When a Ga atom (bonded to 4 O; 2.91 Å from the defect) at interstitial H (charge -1; as H on metal; nearest metals Zn at 1.7 Å, In at 1.8 Å, Ga at 2.9 Å, Zn at 3.0 Å and In at 3.2 Å) in InGaZnO₄ in the amorphous state is calculated with LAK on r2SCAN geometries (remark: such values missed their lab check; a learned potential made the glass; usually not the lowest form at this charge; includes a lasting rearrangement of the glass; the sign means little, as η is near 1), the gallium-71 quadrupolar coupling C_Q is -7.3 MHz.

We ran DFT-r2SCAN on a Ga atom (bonded to 5 O; 2.90 Å from the defect) at an O vacancy holding one H (charge -1; as H on metal; the missing O was bonded to 3 Ga; nearest metals Ga at 1.3 Å, Ga at 1.8 Å, Ga at 2.5 Å, Ga at 3.0 Å and Ga at 3.1 Å) in Ga₂O₃ in the amorphous state (remark: such values missed their lab check; a learned potential made the glass; metals trap two of the electrons, and in HSE06 such forms are almost never as stable as charge +1) and found that its gallium-71 quadrupolar coupling C_Q is 16.5 MHz and its asymmetry ηQ of the quadrupole coupling tensor is 0.82.